Calculated properties

1. NO adsorbed on bare RuAl(110), coverage 1.00 per nm², reacted: split into N (on Al and Ru) and O (on Al and Ru), 1 N-O bond opened: vdW-DF2 (remark: the same calculation in r2SCAN+rVV10 missed its lab check; other products may be lower) energy of reactive adsorption from the gas phase, negative for exothermic adsorption -4.53 eV
2. SF4 adsorbed on Si(100)-(2×1), with one H on each dimer atom, coverage 0.85 per nm², reacted: split into SF2 (on Si) and 2 × F (on Si), 2 S-F bonds opened: rev-vdW-DF2//r2SCAN+rVV10 (remark: not checked against measurements; other products may be lower) energy of reactive adsorption from the gas phase, negative for exothermic adsorption -2.58 eV